Calculated properties

| crystal | space group | functional | calculated band gap [eV] | observed |
|---|---|---|---|---|
| KNa2ThF8 | I-4m2 | HSE06 hybrid DFT | 0.00 | - |
| PdSnTe₄ | P2/m, No. 10 | HSE06 hybrid DFT | 0.00 | - |
| Na₂InPaTe₄ | P2/m, No. 10 | r2SCAN+rVV10 | 0.00 | - |
| AgBi₂CuO₂Se₂ | P-4m2, No. 115 | r2SCAN meta-GGA | 0.65 | - |
| AmAt₃ | R-3, No. 148 | HSE06 hybrid DFT | 0.00 | - |
| Na₂Mn₂S₃ | C2/c, No. 15 | r2SCAN meta-GGA | 2.48 | - |
| Sc₆RhSb₂ | P-62m, No. 189 | r2SCAN meta-GGA | 0.00 | - |
| TlCd₃Cl₇ | C2/m, No. 12 | r2SCAN+rVV10 | 3.17 | - |
| CsRb₂SbCl₆ | R3, No. 146 | HSE06 hybrid DFT | 4.52 | - |
| La₂Co₂Sn | Cmmm, No. 65 | HSE06 hybrid DFT | 0.00 | - |
| TiP₂O₇ (titanium pyrophosphate) | P2₁/c, No. 14 | HSE06 hybrid DFT | 4.62 | - |
| KCoC4O4 | C2/c | HSE06 hybrid DFT | 4.99 | - |
| BaPdSe₂ | Cmcm, No. 63 | HSE06 hybrid DFT | 1.02 | - |
| Mg₄Zn₃ | P6/mmm, No. 191 | r2SCAN meta-GGA | 0.00 | - |
| C14 CeOs₂ | - | r2SCAN meta-GGA | 0.00 | band gap 0 eV (C14 (MgZn2 type), a metal, no gap) |
| C12H10Cl2N2Zn | P-1 | HSE06 hybrid DFT | 2.84 | - |
| Bi2CuO3(SO4) | C2/c | HSE06 hybrid DFT | 3.92 | - |
| Fr(O2)4 | Immm | HSE06 hybrid DFT | 1.04 | - |
| Sr3Au2Sn2 | C2/m | HSE06 hybrid DFT | 0.00 | - |
| La₃TeO₇ | Cmcm, No. 63 | HSE06 hybrid DFT | 0.00 | - |
| AgTeO₄ | P2₁/c, No. 14 | HSE06 hybrid DFT | 1.58 | - |
| Hf₂Pd₂GaSb | I-42d, No. 122 | HSE06 hybrid DFT | 0.63 | - |
| SrV₃O₇ | Pmmn, No. 59 | HSE06 hybrid DFT | 3.74 | - |
| Cs₂PtC₂ | P-3m1, No. 164 | HSE06 hybrid DFT | 1.93 | - |